PbZrS3 (Pnma)
functional: r2SCAN meta-GGA
distance between the nearest zirconium and sulfur atoms: 2.52 Å
distance between the nearest lead and sulfur atoms: 2.73 Å

In₃ZnLa (I4mm, tetragonal)
functional: r2SCAN meta-GGA
g(EF): 0.20 per eV per atom

SnY₂S (R-3m, rhombohedral)
functional: r2SCAN meta-GGA
shear modulus: 26.1 GPa
modulus of elasticity: 69.2 GPa
negative ratio of transverse to axial strain: 0.33
mass per unit volume: 5.32 g/cc
bulk modulus under hydrostatic loading: 65.4 GPa
universal anisotropy index A^U: 5.2

TcRbO₂F₄ (P-42₁m, tetragonal)
functional: r2SCAN+rVV10
distance to the convex hull: 12 meV per atom
cohesion energy: 4.33 eV/atom
mass per unit volume: 3.22 g/cc

NiV₃Zr₂ (P6₃/mmc, hexagonal)
functional: r2SCAN meta-GGA
g(EF): 0.78 per eV per atom

claudetite II (As2O3) (P21/c)
functional: GW (G₀W₀@r2SCAN)
calculated band gap: 5.50 eV
lab value: band gap = 4.0 eV (monoclinic)

C₁₄H₁₂ClNO₂ (P-1, triclinic)
functional: r2SCAN+rVV10 shifted to the HSE06 gap
index of refraction at 589 nm for light polarized 32° from the c-axis: 1.61
589 nm refractive index along an indicatrix axis inclined at 9° to a: 1.95
n(589 nm) at 45° from the b axis: 2.15

Ba3Rh2MoO9 (P63/mmc)
functional: r2SCAN meta-GGA
mh (∥ ab): 4.3 m₀
hole effective mass along the c axis: 2.3 m₀

Mg3IrGa3Ge2 (P-62m)
functional: r2SCAN meta-GGA
real part ε1 of the complex permittivity for 633 nm light: 9.3
imaginary part of the relative permittivity at 633 nm: 21

Sc₂DyK₃Te₆ (C2/m, monoclinic)
functional: r2SCAN+rVV10
remark: 4f levels left out
calculated band gap: 1.22 eV

AgIr₂La₄ (R-3m, rhombohedral)
functional: r2SCAN+rVV10
g(EF): 0.73 per eV per atom

Ca₆Se₅S (C2/m, monoclinic)
functional: r2SCAN+rVV10
me*: 0.40 m₀